Computed values

With rev-vdW-DF2, we obtain for the band of the O-H stretch of hydrogen-bonded OH bonded to two Hf (2 modes per cell) at the reacting site before the step O-H* + SiCl4 → O-SiCl3* + HCl on hydroxylated monoclinic HfO2(-111), with 2.3 terminal OH and 2.3 bridging OH per nm² (1.3 nm² cell) a bond length averaged over the stretching bonds of 1.012 Å.
With G₀W₀@r2SCAN + r2SCAN relaxation energies, we obtain for Ru at the C position (Ru_C) in Si2CN4 in Aea2, No. 41 (remark: less sure for a partly filled d or f shell; the carriers may be the host's own; a charge may not be stable; the host's gap may be too narrow; not converged with the cell's size; not checked against measurements) a transition level ε(2+/+) measured from the VBM of 0.60 eV and a transition level ε(−/2−) measured from the VBM of 4.95 eV.